{"formula": "amorphous InGaZnO4 of low density (5.53 g/cm³)", "case": "O atom (bonded to 1 Ga and 3 Zn; to 1 In, 1 Ga and 2 Zn without the defect; 2.19 Å from the defect) at an O vacancy holding one H (charge -1; as H on metal; the missing O was bonded to 1 In, 2 Ga and 1 Zn; nearest metals Ga at 1.8 Å, In at 2.5 Å, Ga at 2.5 Å, Zn at 2.7 Å and Zn at 2.9 Å)", "xc": "LAK on r2SCAN geometries", "remark": "such values missed their lab check; a learned potential made the glass; it may ionize in a larger cell; metals trap two of the electrons, and in HSE06 such forms are almost never as stable as charge +1; includes a lasting rearrangement of the glass", "¹⁷O C_Q [MHz]": 3.24}
{"formula": "amorphous In-Zn oxide (In:Zn = 1:1)", "case": "O atom (bonded to 1 In and 3 Zn; 3.34 Å from the defect) at interstitial H (charge -1; as H on metal; nearest metals Zn at 1.7 Å, Zn at 1.8 Å, In at 2.2 Å, Zn at 3.3 Å and Zn at 3.3 Å)", "xc": "HSE06 on r2SCAN geometries", "remark": "such values missed their lab check; a learned potential made the glass; usually not the lowest form at this charge; includes a lasting rearrangement of the glass", "¹⁷O C_Q [MHz]": -2.28}
{"formula": "amorphous multicomponent oxide with In, Ga and Zn cations in a mole ratio of 1:3:6", "case": "O atom (bonded to 2 Ga and 1 Zn; to 2 Ga and 2 Zn without the defect; 2.68 Å from the defect) at an O vacancy (charge +2; the missing O was bonded to 1 In, 1 Ga and 1 Zn; nearest metals Ga at 2.3 Å, Zn at 2.4 Å, In at 2.5 Å, Ga at 2.7 Å and Zn at 3.2 Å)", "xc": "HSE06 on r2SCAN geometries", "remark": "such values missed their lab check; a learned potential made the glass", "¹⁷O C_Q [MHz]": 5.47}
{"formula": "amorphous multicomponent oxide with In, Ga and Zn cations in a mole ratio of 2:1:3", "case": "O atom (bonded to 2 In and 2 Zn at 2.01 to 2.49 Å), quenched, defect-free, sample ID 1", "xc": "r²SCAN", "remark": "such values missed their lab check; a learned potential made the glass", "¹⁷O C_Q [MHz]": -2.81, "electric-field-gradient (EFG) asymmetry η": 0.76}
{"formula": "amorphous In-Ga-Zn oxide (In:Ga:Zn = 4:2:3)", "case": "O atom (bonded to 3 In and 1 Zn at 2.06 to 2.20 Å), defect-free, quenched sample 1", "xc": "LAK on r2SCAN geometries", "remark": "such values missed their lab check; a learned potential made the glass", "¹⁷O C_Q [MHz]": 1.78}
{"formula": "amorphous In₂O₃ (a-In₂O₃)", "case": "O atom (bonded to 3 In at 2.06 to 2.23 Å), quenched, defect-free, sample ID 4", "xc": "r²SCAN", "remark": "such values missed their lab check; a learned potential made the glass", "¹⁷O C_Q [MHz]": 5.57, "electric-field-gradient (EFG) asymmetry η": 0.59}
{"formula": "amorphous multicomponent oxide with In, Ga and Zn cations in a mole ratio of 1:4:1", "case": "O atom (bonded to 2 In and 1 Ga at 1.87 to 2.15 Å), quenched, defect-free, sample ID 1", "xc": "r2SCAN with semicore states", "remark": "such values missed their lab check; a learned potential made the glass", "¹⁷O C_Q [MHz]": 4.26}
{"formula": "amorphous multicomponent oxide with In, Ga and Zn cations in a mole ratio of 1:1:4", "case": "O atom (neighbours Ga at 1.82 Å (which has 4 O), Zn at 1.92 Å (4 O), In at 2.15 Å (4 O); 2.68 Å from the defect) at an O vacancy (charge +2; the missing O was bonded to 2 Ga and 1 Zn; nearest metals Zn at 2.6 Å, Ga at 3.0 Å, Zn at 3.1 Å, Ga at 3.1 Å and In at 3.1 Å)", "xc": "HSE06 on r2SCAN geometries", "remark": "such values missed their lab check; a learned potential made the glass; includes a lasting rearrangement of the glass", "¹⁷O C_Q [MHz]": 4.82, "electric-field-gradient (EFG) asymmetry η": 0.29}
{"formula": "amorphous multicomponent oxide with In, Ga and Zn cations in a mole ratio of 3:1:2", "case": "O atom (bonded to 3 In and 1 Ga; 3.79 Å from the defect) at an O vacancy (charge +2; the missing O was bonded to 3 In and 1 Zn; nearest metals Zn at 1.9 Å, In at 1.9 Å, In at 2.6 Å, In at 2.9 Å and In at 3.0 Å)", "xc": "HSE06 on r2SCAN geometries", "remark": "such values missed their lab check; a learned potential made the glass", "¹⁷O C_Q [MHz]": 4.29}
{"formula": "amorphous multicomponent oxide with In, Ga and Zn cations in a mole ratio of 2:1:1", "case": "O atom (bonded to 2 In, 1 Ga and 1 Zn; 3.33 Å from the defect) at an O vacancy holding one H (charge -1; as H on metal; the missing O was bonded to 3 In and 1 Zn; nearest metals Ga at 1.6 Å, In at 1.7 Å, In at 2.4 Å, Zn at 3.0 Å and In at 3.6 Å)", "xc": "LAK on r2SCAN geometries", "remark": "such values missed their lab check; a learned potential made the glass; metals trap two of the electrons, and in HSE06 such forms are almost never as stable as charge +1", "¹⁷O C_Q [MHz]": 1.31}
{"formula": "amorphous In-Ga-O with In:Ga = 1:5", "case": "O atom (bonded to 1 In and 2 Ga; 4.00 Å from the defect) at interstitial H (charge -1; as H on metal; nearest metals Ga at 1.7 Å, In at 2.3 Å, Ga at 2.5 Å, In at 2.8 Å and In at 3.1 Å)", "xc": "LAK on r2SCAN geometries", "remark": "such values missed their lab check; a learned potential made the glass; usually not the lowest form at this charge", "¹⁷O C_Q [MHz]": 3.99}
{"formula": "amorphous multicomponent oxide with In, Ga and Zn cations in a mole ratio of 4:1:1", "case": "O atom (bonded to 3 In and 1 Zn at 1.92 to 2.30 Å), quenched, defect-free, sample ID 2", "xc": "HSE06 on r2SCAN geometries", "remark": "such values missed their lab check; a learned potential made the glass", "¹⁷O C_Q [MHz]": -0.95}
{"formula": "amorphous multicomponent oxide with In, Ga and Zn cations in a mole ratio of 1:3:2", "case": "O atom (neighbours Ga at 1.90 Å (which has 3 O), Ga at 1.91 Å (4 O), Zn at 2.17 Å (5 O), In at 2.19 Å (5 O); 2.96 Å from the defect) at an O vacancy (charge 0; the missing O was bonded to 1 In and 2 Ga; nearest metals Ga at 1.5 Å, Ga at 1.6 Å, In at 2.7 Å, Zn at 3.3 Å and In at 3.5 Å)", "xc": "LAK on r2SCAN geometries", "remark": "such values missed their lab check; a learned potential made the glass; the sign means little, as η is near 1", "¹⁷O C_Q [MHz]": -3.00, "electric-field-gradient (EFG) asymmetry η": 0.85}
{"formula": "amorphous multicomponent oxide with In, Ga and Zn cations in a mole ratio of 5:1:6", "case": "O atom (bonded to 1 Ga and 3 Zn; 2.92 Å from the defect) at interstitial H (charge +1; as a hydroxyl; nearest metals Zn at 2.6 Å, Zn at 2.6 Å, In at 2.6 Å, Zn at 2.8 Å and Zn at 2.8 Å)", "xc": "r²SCAN", "remark": "such values missed their lab check; a learned potential made the glass; includes a lasting rearrangement of the glass", "¹⁷O C_Q [MHz]": -2.73, "electric-field-gradient (EFG) asymmetry η": 0.51}
{"formula": "amorphous In-Zn-O with In:Zn = 2:1", "case": "O atom (bonded to 4 In; 3.25 Å from the defect) at interstitial H (charge -1; as H on metal; nearest metals Zn at 1.7 Å, In at 2.0 Å, Zn at 2.7 Å, In at 2.8 Å and In at 3.2 Å)", "xc": "LAK on r2SCAN geometries", "remark": "such values missed their lab check; a learned potential made the glass; usually not the lowest form at this charge", "¹⁷O C_Q [MHz]": 3.97}
{"formula": "amorphous multicomponent oxide with In, Ga and Zn cations in a mole ratio of 2:2:1", "case": "O atom (bonded to 1 In, 1 Ga and 2 Zn at 1.87 to 2.21 Å), quenched, defect-free, sample ID 1", "xc": "r2SCAN with semicore states", "remark": "such values missed their lab check; a learned potential made the glass", "¹⁷O C_Q [MHz]": 3.35}